Simulation summary

AlInGa2Sb2As2 (Pm) was studied in revPBE+D3(BJ), where its E_form equals -0.10 eV/atom.